[PBE0-D3(BJ)//ωB97X-D3(BJ)] gaseous RuOCl2, name: dichlorooxoruthenium (remark: a ground state's spin is unsure): S–T gap E_triplet − E_singlet (without ZPVE) = 0.05 eV
[r2SCAN] polar o-Hf0.5Zr0.5O2 with 6.25% of the cations replaced by Sc and 1.56% of the O sites left vacant as compensation, in-plane cell vectors of the polar phase's (001) plane scaled by 0% biaxial strain, own orientation of lowest energy, one special quasi-random Hf15Zr15Sc2O63 cell (remark: not checked against measurements): shortest cell edge in the pseudocubic setting = 5.051 angstrom, second-longest pseudocubic lattice parameter = 5.088 angstrom, longest edge of the pseudocubic cell = 5.257 angstrom
[HSE06] wurtzite Al0.67Sc0.33N with Lu on 12.5% of the cation sites, stress-free, one quasi-random Al26Sc16Lu6N48 cell (remark: not checked against measurements): a lattice parameter = 3.359 angstrom, c-axis lattice parameter = 4.980 angstrom
[a collision-limit estimate on PBE0-D3(BJ)] gas-phase reaction SiF3(OSiH3) → SiF2(OSiH3) + F (remark: not checked against measurements): log10 of the upper limit to the high-pressure-limit rate constant (s⁻¹) at 200 °C = -54.9, log10 of the upper limit to the high-pressure-limit rate constant (s⁻¹) at 300 °C = -42.2, log10 of the upper limit to the high-pressure-limit rate constant (s⁻¹) at 400 °C = -33.4
[scalar-relativistic ωB97M-V] isolated system of one neutral bromine atom and one neutral bismuth atom, CM-frame energies, classical scattering off the repulsive wall of the lowest electronic state found (remark: not checked against measurements): diffusion cross-section Q⁽¹⁾ at E = 100 eV = 5.52 Å², diffusion cross-section Q⁽¹⁾ at E = 300 eV = 3.50 Å², diffusion cross-section Q⁽¹⁾ at E = 1000 eV = 1.98 Å², diffusion cross-section Q⁽¹⁾ at E = 3000 eV = 1.08 Å²
[r2SCAN on HSE06 geometries] quartz (silica) (space group P3221, trigonal), copper interstitial complexed with substitutional nitrogen on the oxygen site, charge +2, spin 1, about C1 symmetry, nucleus: Cu with 1 N at 1.85 Å and 2 O at 1.91 to 2.21 Å, part of the defect, 1.85 Å from the atom with the most spin (remark: transition-metal guests' couplings missed their lab check; much of the isotropic part may be the PAW potential's error; the orbital term is left out, and may be large): Fermi contact contribution to the ⁶³Cu hyperfine coupling = 300 MHz
[r2SCAN] 4H-silicon carbide, silicon vacancy, at the h site of Si, total magnetic moment 2 μ_B for q = 0 and 3 μ_B for q = -1, metastable configuration for q = 0 (remark: may be a broken-symmetry spin state; such values missed their lab check): E_rel (q = 0, from the q = -1 geometry) = 0.22 eV, Huang–Rhys S of the final charge state 0 after a vertical transition at the geometry of charge state -1 = 3.1, ħΩ (charge 0, 0/-1 configuration coordinate) = 54 meV, E_rel (q = -1, from the q = 0 geometry) = 0.22 eV, Huang–Rhys S of the final charge state -1 after a vertical transition at the geometry of charge state 0 = 3.1, ħΩ (charge -1, 0/-1 configuration coordinate) = 55 meV
[r2SCAN-D4//ωB97X-D3(BJ)] SnCl2⁻ + AsH3⁺ ion-pair channel of gas-phase SnCl2(AsH3) under electron impact (remark: not checked against measurements): Eth (thermochemical, 0 K) = 8.42 eV
[PBEsol on rescaled r2SCAN geometries] MoP (space group P-6m2), free-standing 1.75 nm thick (0001) film, 11 atomic layers, both faces Mo-terminated, with 5.5 H atoms/nm² adsorbed in an ordered layer on the top face, 300 K, current along [1-100] (remark: not checked against measurements): ballistic-limit G/W (chemical potential shift Δμ = -0.2 eV) = 14.2 G₀/nm, ballistic-limit G/W (chemical potential shift Δμ = -0.1 eV) = 13.0 G₀/nm, ballistic-limit G/W (chemical potential shift Δμ = +0.1 eV) = 13.1 G₀/nm, ballistic-limit G/W (chemical potential shift Δμ = +0.2 eV) = 13.2 G₀/nm
[DD-PBE0 on r2SCAN+rVV10 geometries] perovskite SrTiO3 with 2 Nd for Sr and 1 Sr vacancy in 4 formula units, lowest arrangement found, stress-free, space group Cm (remark: not checked against measurements; 4f levels left out): computed energy band gap = 3.7 eV
[r2SCAN+rVV10] In,Ta-codoped polar orthorhombic ZrO2 (Pca2₁) with 12.5% In and 12.5% Ta on the cation sites, fully relaxed Zr24In4Ta4O64 supercell, one special quasi-random structure: average Bader charge of In = 2.03 e, average Bader charge of Zr = 2.69 e, average Bader charge of Ta = 3.04 e, average Bader charge of O = -1.33 e
[PBE0-D3(BJ)] gaseous [InMe2Cl]2: In-C bond length (central atom to ligand) = 2.133 angstrom, In-Cl bond length (central atom to ligand) = 2.585 angstrom, IAO charge on the central In = 0.94 e, q_Bader(In), central atom = 1.35 e, d(M···M), M = central atom = 3.734 angstrom
[PBE0-D3(BJ)//ωB97X-D3(BJ)] the gas-phase ion-pair formation e⁻ + CFI3 → CI3⁺ + F⁻ + e⁻ (remark: not checked against measurements): Eth (thermochemical, 0 K) = 8.34 eV
[r2SCAN] amorphous InGaZnO4 (cooled at 270 K/ps), Zn atom (bonded to 3 O; to 4 O without the defect; 1.69 Å from the defect) at an O vacancy (charge 0; the missing O was bonded to 2 In and 1 Zn; nearest metals Zn at 1.7 Å, In at 1.9 Å, In at 2.4 Å, Zn at 2.9 Å and Zn at 3.1 Å) (remark: not checked against measurements; a learned potential made the glass; with the core hole its sign may differ): initial-state Zn 1s binding energy relative to the average for zinc in the defect-free film = 0.63 eV, Zn 1s binding energy shift without final-state effects, relative to the same atom in the absence of the defect = 0.75 eV
[ωB97M-V/SMD//B3LYP-D4] aqueous Ge(OH)3-H + HF2⁻ reaction (Ge-H bond broken), with 3 extra explicit water molecules and 1 M etchant, via an associative route (remark: this method missed its lab check): ΔG of the reactant complex vs. separated reactants (25 °C) = 12.7 kJ mol⁻¹, ΔG‡(TS1) vs. separated reactants (Ge–F formation, 25 °C) = 33.2 kJ mol⁻¹, Gibbs free energy of the intermediate (adduct) relative to the separated reactants at 25 °C = 27.5 kJ mol⁻¹, G(TS2) − G(separated reactants) for the Ge–H bond-breaking and H-transfer step at 25 °C = 112.4 kJ mol⁻¹, ΔG(separated reactants → product complex) at 25 °C = -33.2 kJ mol⁻¹
[RPBE//rev-vdW-DF2] the reaction Co(tmeda)Cl2* + Al(CH3)2* → Co(tmeda)Cl* + Al(CH3)2Cl* on Al/Co-terminated CoAl(110), tmeda: tetramethylethylenediamine (remark: may include the slab's own magnetism; only an estimate, as no saddle converged): Ea relative to separately adsorbed reactants = 0.52 eV
[r2SCAN on HSE06 geometries] diamond cubic Si (space group Fd-3m), Ga on Si's site next to interstitial Fe, charge +1, spin 2, about Cs symmetry, nucleus: Si with 3 Si at 2.35 to 2.37 Å, 1 Ga at 2.44 Å and 1 Fe at 2.81 Å, 2.81 Å from the atom with the most spin (remark: the isotropic part lacks core polarization): ²⁹Si isotropic hf coupling (Axx + Ayy + Azz)/3 = -9.76 MHz, b(²⁹Si) (A∥ = a + 2b) = -0.84 MHz
[r2SCAN+rVV10 on rescaled rev-vdW-DF2 geometries] outward diffusion of H at the Pd(100) surface, 1.6 H atoms/nm², from its most stable site up to 2.15 Å deep to that on the surface: overall energy barrier without zero-point correction = 0.03 eV
[ωB97M-V without VV10//ωB97X-D3(BJ)] gaseous Hf(NH2)2(NMe2), name: diamido(dimethylamido)hafnium (remark: not checked against measurements): mean static electronic polarisability = 16.4 Å³
[harmonic transition-state theory on RPBE//rev-vdW-DF2] CH2CH dissociation into CH2 and CH on the Si-terminated (011) surface of IrSi (lattice axes b < a < c): log10 k_fwd (s⁻¹) at 200 °C = -3.8, log10 k_fwd (s⁻¹) at 300 °C = -0.8, log10 k_fwd (s⁻¹) at 400 °C = 1.3, base-10 logarithm of the per-site reverse rate constant in s⁻¹ at 300 °C and unit coverages = 7.5
[PBEsol on r2SCAN+rVV10 geometries] anatase TiO2 co-doped with 4 In and 4 Ta on Ti sites per 8 formula units, space group P2/c, lowest-energy configuration sampled, fully relaxed at zero pressure, a ≤ b in the parent anatase frame (remark: not checked against measurements): mean Z*aa(In) = 3.89 e, mean indium dynamical effective charge along the b axis = 3.89 e, mean Z*cc(In) = 3.51 e, mean Z*aa(Ta) = 5.73 e, mean tantalum dynamical effective charge along the b axis = 5.73 e, mean Z*cc(Ta) = 5.72 e
[HSE06 on r2SCAN geometries] amorphous In-Ga-Zn oxide (In:Ga:Zn = 10:1:1), O atom (bonded to 4 In at 2.09 to 2.29 Å), defect-free, quenched sample 4 (remark: such values missed their lab check; a learned potential made the glass): ¹⁷O quadrupolar coupling constant C_Q = 2.33 MHz
[HSE06 on r2SCAN geometries] ZnO (space group P63mc), slip by 1/3[-12-10] on (10-10), between atomic planes 1.87 Å apart (remark: not checked against measurements): γ_usf with in-plane atomic positions held fixed and relaxation along the plane normal = 1212 mJ/m²
[r2SCAN+rVV10] amorphous Si3N4 with 4.3 NH2 and 4.3 NH per nm², reaction N-H* + MoO2Cl2 → N-MoO2Cl* + HCl at a full inhibitor layer of butylamine (bound by BuNH2 → C4H11N*; 1.7 per nm²), less one molecule per cell,, 1.16 nm² cell (remark: not checked against measurements; its edge-sharing tetrahedra may be unusually reactive; one patch of a glass that a learned potential made; the slab has a lower form): E(separated products) − E(separated reactants) = -0.63 eV
[r2SCAN] one N atom replacing one O atom in amorphous In-Ga-Zn oxide (In:Ga:Zn atomic ratio 1:4:1), charge -1, as a nitride ion, with N bonded to Ga at 1.80 Å, Ga at 1.81 Å, Zn at 1.91 Å (remark: a learned potential made the glass; in a larger cell the conduction band may take its electrons): harmonic frequency of the defect's highest localized mode with the host clamped = 832 cm^-1, QTAIM charge of that N atom = -1.58 e
[r2SCAN+SOC + Boltzmann transport with a constant relaxation time] Cu2GeS3 (copper germanium sulfide) (space group Imm2, orthorhombic), r²SCAN meta-GGA geometry, axes labelled b, c, a from longest to shortest (remark: the same calculation in r2SCAN missed its lab check on Hall coefficients for a constant mean free path; its Fermi surface is small, so slight doping could change this greatly; it has a gap, or nearly one, in some functional, so may be no metal; a component's sign depends on the scattering that is assumed; so anisotropic that a polycrystal's value can lie far from the mean): normal Hall coefficient at 295 K (low field along a, negative for n-type conduction) = -1410 ×10⁻¹⁰ m³/C, weak-field ordinary Hall coefficient at 295 K with the magnetic field along the b axis = -336 ×10⁻¹⁰ m³/C, low-field ordinary Hall coefficient RH at 295 K for B ∥ c = -1260 ×10⁻¹⁰ m³/C, direction-averaged ordinary low-field Hall coefficient RH at 295 K (negative for electrons) = -1000 ×10⁻¹⁰ m³/C
[DD-r2SCAN] C (space group Fd-3m), Be on C's site, net spin 2 μB at charge 0 and 1 μB at charge -1 (remark: the spin is unsure; the carrier changes its orbital on the way; from an extrapolated curve; such barriers missed their lab check, and real ones can be far lower): classical activation energy for hole capture at charge -1, from the CC diagram = 1.06 eV
[HSE06 on r2SCAN geometries] amorphous InZnO_x (In/Zn = 2/1), In atom (neighbours O at 2.07, 2.08, 2.23, 2.25, 2.43 and 2.59 Å; nearest metal In at 3.29 Å; 5.42 Å from the defect) at an O vacancy (charge +1; the missing O was bonded to 3 In; nearest metals In at 1.8 Å, In at 2.3 Å, In at 3.4 Å, In at 3.6 Å and In at 3.7 Å) (remark: not checked against measurements; a learned potential made the glass; it may ionize in a larger cell; this method's Ga and In couplings were 30 to 70% too small in two measured radicals; the isotropic part lacks core polarization; this form is never the stable one in HSE06): ¹¹⁵In hyperfine tensor average (Axx + Ayy + Azz)/3 = 94.0 MHz, principal value of A(¹¹⁵In) with the smallest magnitude = 90.0 MHz, ¹¹⁵In A-tensor principal value (middle by absolute value) = 90.0 MHz, principal value of A(¹¹⁵In) with the largest magnitude = 101 MHz
[r2SCAN+rVV10] K adatom on free-standing 1H-MoSe2 monolayer with a Mo monovacancy, where the atom settles on the sheet: q_Bader(K) = 0.88 e, Hirshfeld moment on K = 0.01 μ_B, total spin moment of the cell = 3 μ_B, closest K–Se distance = 3.13 angstrom
[transition-state theory on optB88-vdW//r2SCAN+rVV10] bare Pt(111), reaction HfCl4 → HfCl3* + Cl* at a full inhibitor layer of trimethoxy(propyl)silane (bound by Si(nPr)(OMe)3 → SiC6H15O3* + ½ H2; 1.8 per nm²), 1.67 nm² cell, gas at 10 Pa (remark: not checked against measurements; from a constrained structure, not a true saddle; the top may be a constrained point on the way into the layer; with estimated vibrations): Arrhenius activation energy referenced to the adsorbed state at 250 °C = 0.74 eV, log10 of the first-order rate constant for reaction of the adsorbed species, in s⁻¹, at 250 °C = 6.3, log10(k_−1/s⁻¹) for the reverse step at 250 °C = 9.8, log10 of the forward rate per site in s⁻¹ at 250 °C, ignoring the reverse reaction = 4.1
[rev-vdW-DF2 on r2SCAN+rVV10 geometries] amorphous ZrO2, reaction Zr-O + HCl → Zr-Cl + H-O of one molecule with one Zr-O bond, at one 2 Å bond picked for a low transition state, with the attacked Zr bonded to 6 O, and the leaving O to 2 Zr at an angle of 146° to the bond (remark: the same calculation in r2SCAN+rVV10 missed its lab check on reaction energies; a learned potential made the glass; other bonds change too; the search is unsure in glasses with a metal; the molecule falls apart with next to no barrier; the attacked bond doesn't fully break): energy of the product minus that of the free molecule plus the empty glass = -0.29 eV
[HSE06] wurtzite GaN with Gd on 50% of the cation sites, stress-free, one quasi-random Ga24Gd24N48 cell (remark: this method missed its lab check; 4f levels left out): computed energy band gap (counting any defect levels) = 2.8 eV